carbon vacancy close to the interface between a SiO2 overlayer and 4H-SiC(11-20), site coordinated to 4 Si in the 4H-SiC layer, at a distance of 6.9 Å from interface 1; hybrid DFT (HSE06) (remark: one site in one model; shallow levels aren't counted); favoured charge state with the Fermi energy at the 4H-SiC VBM 2 e; stable defect charge in the n-type limit (EF = E_CBM) of 4H-SiC -2 e